Calculated properties

1. HfSiO4 (space group I41/amd): DD-r²SCANH computed width of the largest electronic gap close to EF 8.492 eV, computed E_LUMO − E_HOMO 8.492 eV; vs measured: HfSiO4 (amorphous): band gap = 6.0 eV
2. Mg3Nb6O11 (space group No. 164), Mg-site Ba (Ba_{Mg}) (6-fold site), 1 of 6 replaced: evGW@r²SCAN computed width of the largest electronic gap close to EF 1.572 eV, computed E_LUMO − E_HOMO 1.572 eV
3. SrLaAsSe (space group No. 160), Se-site P (P_{Se}), 1 of 7 replaced: BLYP computed width of the largest electronic gap close to EF 0.842 eV, computed E_LUMO − E_HOMO 0.000 eV
4. chalcopyrite silver indium telluride, In-site Sb (Sb_{In}), 1 of 10 replaced: r²SCAN+rVV10 computed width of the largest electronic gap close to EF 0.633 eV, computed E_LUMO − E_HOMO 0.633 eV; vs measured: undoped AgInTe2 (chalcopyrite, I-42d): band gap = 0.97 eV (300 K)